DFT results

compound  space group  case  theory  result
tetragonal HfZrO₄  I4₁/a  -  GGA-PBEsol  lowest q = 0 optical phonon frequency ν_opt (minus sign if imaginary) 85.90 cm^-1; average electronic part of the relative permittivity 5.365; polarization-averaged long-wavelength refractive index 2.316; birefringence (n_e − n_o) -0.115
trigonal Y₃Al₂InN₆  P31m  -  GGA-PBEsol  lowest q = 0 optical phonon frequency ν_opt (minus sign if imaginary) 116.2 cm^-1; average electronic part of the relative permittivity 6.688; polarization-averaged long-wavelength refractive index 2.586
monoclinic Cu₂In₂S₃Se  C2  under uniaxial strain of +1% in the [010] direction  GGA-PBEsol  lowest q = 0 optical phonon frequency ν_opt (minus sign if imaginary) 66.70 cm^-1
zinc-blende GaAs  F-43m  -2% biaxial strain in the (001) plane  SevenNet-0 (machine-learned potential)  lowest q = 0 optical phonon frequency ν_opt (minus sign if imaginary) 220.2 cm^-1
InGaPSb  Pmm2  -  GGA-PBEsol  lowest q = 0 optical phonon frequency ν_opt (minus sign if imaginary) 48.87 cm^-1
ST12 Ge  -  -  GGA-PBE  lowest q = 0 optical phonon frequency ν_opt (minus sign if imaginary) 49.44 cm^-1
SiC  P-6m2  +1.2% biaxial strain in the (0001) plane  rev-vdW-DF2  lowest q = 0 optical phonon frequency ν_opt (minus sign if imaginary) 65.47 cm^-1
cubic AgGaSi  F4̄3m  -  RPBE  lowest q = 0 optical phonon frequency ν_opt (minus sign if imaginary) 101.1 cm^-1
trigonal CdHgZnSe₃  P3m1  -  Stillinger-Weber (force field)  lowest q = 0 optical phonon frequency ν_opt (minus sign if imaginary) 25.13 cm^-1
Ca2VN3  C2/c  +2.25% biaxial strain in the (001) plane, other dimensions held  GGA-PBEsol  lowest q = 0 optical phonon frequency ν_opt (minus sign if imaginary) 76.61 cm^-1; average electronic part of the relative permittivity 6.979; polarization-averaged long-wavelength refractive index 2.642
trigonal MgSnN₂  P3m1  (0001) biaxial strain, ε = -2%  MACE-MPA-0+D3(BJ) (machine-learned potential)  lowest q = 0 optical phonon frequency ν_opt (minus sign if imaginary) 114.1 cm^-1
monoclinic HfZrI₈  P2  -  PET-MAD-S 1.6+D3(BJ) (machine-learned potential)  lowest q = 0 optical phonon frequency ν_opt (minus sign if imaginary) 28.61 cm^-1
trigonal CdGeNAs  P3m1  -  PET-OMat-S (machine-learned potential)  lowest q = 0 optical phonon frequency ν_opt (minus sign if imaginary) 63.89 cm^-1
L10 PdZn  P4/mmm  -0.8% uniaxial strain along [001]  rVV10  lowest q = 0 optical phonon frequency ν_opt (minus sign if imaginary) 163.7 cm^-1
cubic SrTiO3  Pm-3m  +2% uniaxial strain along [110]  rigid-ion Morse (force field)  lowest q = 0 optical phonon frequency ν_opt (minus sign if imaginary) 157.5 cm^-1
tetragonal SrC₂  I4/mmm  -  PET-OMAD-S (machine-learned potential)  lowest q = 0 optical phonon frequency ν_opt (minus sign if imaginary) 186.1 cm^-1
rhombohedral NiAgCu₂  R3m  -  EAM (force field)  lowest q = 0 optical phonon frequency ν_opt (minus sign if imaginary) 53.60 cm^-1
cubic ScInSn  F4̄3m  -  GGA-PBEsol  lowest q = 0 optical phonon frequency ν_opt (minus sign if imaginary) 109.8 cm^-1
BiAlS3  R3c  at 1 GPa  GGA-PBEsol  lowest q = 0 optical phonon frequency ν_opt (minus sign if imaginary) 64.11 cm^-1; average electronic part of the relative permittivity 10.86
rutile GeO2  P42/mnm  at 6 GPa  TPSS  lowest q = 0 optical phonon frequency ν_opt (minus sign if imaginary) 128.5 cm^-1
trigonal Ga₃P₂As  P3m1  -  GGA-PBEsol  lowest q = 0 optical phonon frequency ν_opt (minus sign if imaginary) 61.19 cm^-1
monoclinic SiWO₅  Pm  -  CHGNet 0.3.0 (machine-learned potential)  lowest q = 0 optical phonon frequency ν_opt (minus sign if imaginary) 120.7 cm^-1
Sb₂SeTe₂  -  nanosheet, uniaxially strained by +1% along a shortest lattice vector  LDA  lowest q = 0 optical phonon frequency ν_opt (minus sign if imaginary) 51.48 cm^-1
cubic Ca₄Te₃Se  Pm3̄m  -  MACE-MPA-0 (machine-learned potential)  lowest q = 0 optical phonon frequency ν_opt (minus sign if imaginary) 56.41 cm^-1
trigonal InGaSSe  P3m1  -  LDA  lowest q = 0 optical phonon frequency ν_opt (minus sign if imaginary) 19.81 cm^-1
HfZrMo4N6  P312  -  PET-OMAD-S (machine-learned potential)  lowest q = 0 optical phonon frequency ν_opt (minus sign if imaginary) 121.8 cm^-1
cubic Sc₃SnGe  Pm3̄m  -  r²SCAN  lowest q = 0 optical phonon frequency ν_opt (minus sign if imaginary) 36.65 cm^-1
orthorhombic HYO₂  Pmn2₁  -  r²SCAN  lowest q = 0 optical phonon frequency ν_opt (minus sign if imaginary) 116.9 cm^-1; average electronic part of the relative permittivity 3.391; polarization-averaged long-wavelength refractive index 1.841
rhombohedral Co₃PdMn₃  R3  -  PET-OMat-S (machine-learned potential)  lowest q = 0 optical phonon frequency ν_opt (minus sign if imaginary) 140.5 cm^-1
trigonal Ge₂Au₂Te₅  P3̄m1  at the lattice parameters of Ge₂Sc₂Te₅  rVV10  lowest q = 0 optical phonon frequency ν_opt (minus sign if imaginary) -99.74 cm^-1
orthorhombic NbV  Cmmm  (010) biaxial strain, ε = +1.2%  MACE-MPA-0 (machine-learned potential)  lowest q = 0 optical phonon frequency ν_opt (minus sign if imaginary) 158.2 cm^-1
tetragonal NiCuAl₄  P4/mmm  -  MACE-MPA-0 (machine-learned potential)  lowest q = 0 optical phonon frequency ν_opt (minus sign if imaginary) 90.62 cm^-1